| Formula | Theory | Remark | Interface distance d<sub>int</sub> [Å] |
|---|---|---|---|
| Pd(001) on TiO2(110) (rutile structure) | r2SCAN+rVV10 | - | 1.83 |
| Co(0001) on a TiO<sub>2</sub>(101) (rutile structure) substrate | r2SCAN+rVV10 | - | 1.62 |
| Au(111) on a LiNbO<sub>3</sub>(11−20) (lithium niobate type) substrate | r2SCAN+rVV10 | - | 2.31 |
| TiN(001) on a BaO-terminated BaTiO<sub>3</sub>(001) (cubic perovskite type) substrate | r2SCAN+rVV10 | the interface didn't stay intact | 2.30 |
| Rh(111) on a LaScO<sub>3</sub>(001) (orthorhombic perovskite type) substrate | r2SCAN+rVV10 | - | 1.77 |
| Pt(001) on HfSiO4(101) (zircon structure) | r2SCAN+rVV10 | - | 2.17 |
| Fe(110) on a ZrO<sub>2</sub>(−111) (baddeleyite structure) substrate | r2SCAN+rVV10 | - | 1.43 |
| Pd(001) on a Si<sub>3</sub>N<sub>4</sub>(0001) (α-silicon nitride structure) substrate | r2SCAN+rVV10 | - | 1.66 |
| Al(001) on a N-terminated Ta<sub>2</sub>N(−12−11) (ε-Fe2N type) substrate | r2SCAN+rVV10 | - | 0.99 |
| Cu(001) on a LiTaO<sub>3</sub>(11−20) (lithium niobate type) substrate | r2SCAN+rVV10 | - | 1.67 |
| CuAu(101) on a CuAlO<sub>2</sub>(01−12) (delafossite type) substrate | r2SCAN+rVV10 | - | 2.18 |
| Cu(111) on Al2O3(11−20) (corundum structure) | r2SCAN+rVV10 | - | 1.79 |